DFT results

1. Sc2Ag4Zn5 (Fmmm): r2SCAN mean Bader basin volume V$_{Bader}$ of Sc 12.9 Å3, mean Bader basin volume V$_{Bader}$ of Ag 22.0 Å3, mean Bader basin volume V$_{Bader}$ of Zn 16.9 Å3
2. Y$_{3}$IrAl$_{3}$SnSi (P-6): r2SCAN E$_{f}$ -0.89 eV atom⁻¹
3. LaAu2Al2 (P4/nmm): r2SCAN Im ε$_{inter}$ at ħω = 0.5 eV 53, Im ε$_{inter}$ at ħω = 0.75 eV 32, Im ε$_{inter}$ at ħω = 1 eV 31, Im ε$_{inter}$ at ħω = 1.25 eV 24, Im ε$_{inter}$ at ħω = 1.5 eV 18, Im ε$_{inter}$ at ħω = 2 eV 12
4. ordered Hf$_{1.5}$Ti$_{0.5}$Cu (P4mm): r2SCAN E$_{f}$ -0.13 eV atom⁻¹